Within LDA + Landauer transport, Mo-doped Σ5 (210)[001] symmetric tilt grain boundary in fcc Cu (solute in place of Cu, solute density per area 3.5 nm⁻²) (remark: the same calculation in r2SCAN missed its lab check on pure metals' clean boundaries; what a magnetic solute adds depends strongly on the functional; the functionals differ on the solute's moment; may not be converged; its magnetic state is unsure) is found to have a spin-up specific resistance of 1.53 fΩ m² and a spin-down RA product of 1.53 fΩ m².